Compound, System, Method, Remark, Out-of-plane polarization in the film's middle as a share of the bulk's [%]
a shorted capacitor of polar (Pca21) Hf0.5Zr0.5O2 (111) between Pt(111) electrodes, "6 cation planes thick, ordered alloy, fcc Pt strained to fit the film, abrupt single-domain model, polarization counted from cubic fluorite, with 1/2 O added and 1/2 H added for each outermost cation at its top interface, polarized toward the top interface", r2SCAN+rVV10, not checked against measurements; an electrode reconstructed, 113
short-circuited CoSi2(001)/Hf0.5Zr0.5O2(001)/CoSi2(001) capacitor with a ferroelectric Pca2_1 film and Si-terminated electrodes, "8 cation planes thick, ordered alloy, fluorite-type CoSi2 strained to fit the film, abrupt single-domain model, polarization counted from cubic fluorite, with 1/2 O removed for each outermost cation at its top interface, polarized away from the top interface", r2SCAN+rVV10, not checked against measurements; the electrode is strained by up to 5.1%, 96
a shorted capacitor of polar (Pca21) Hf0.5Zr0.5O2 (001) between W(110) electrodes, "8 cation planes thick, ordered alloy, bcc W strained to fit the film, abrupt single-domain model, polarization counted from cubic fluorite, with Ru in place of the metal of the electrode's first plane at its top interface, polarized toward the top interface", r2SCAN+rVV10, not checked against measurements; an electrode reconstructed, 114
wurtzite-type Al0.67Sc0.33N(0001) capacitor with Ti-terminated TiN(111) electrodes at zero bias, "8 cation planes thick, ordered alloy with zigzag chains of the rarer cation, rock-salt TiN strained to fit the film, abrupt single-domain model, with 1/3 N removed and 1/3 O added for each outermost cation at its top interface, polarized away from the top interface", r2SCAN+rVV10, not checked against measurements; the electrode is strained by up to 5.6%, 107
"tetragonal P4mm BaTiO3 (001) grown on a SrO-terminated SrRuO3(001) bottom electrode and capped with a Pd(001) top electrode, in short circuit", "17 cation planes thick, ending in TiO2, cubic perovskite SrRuO3 and fcc Pd strained to fit the film, abrupt single-domain model, polarized away from the top interface", r2SCAN+rVV10, "not checked against measurements; a band edge is near the Fermi level in r2SCAN+rVV10, so carriers may spill into the film", 91
a shorted capacitor of tetragonal (P4mm) PbTiO3 (001) between Pt(001) electrodes, "17 cation planes thick, ending in TiO2, fcc Pt strained to fit the film, abrupt single-domain model, with Al in place of all the outermost cations at its top interface, polarized toward the top interface", r2SCAN+rVV10, "not checked against measurements; carriers spilled into the film in r2SCAN+rVV10, so barriers and fields reflect a pinned band edge, not the interface", 86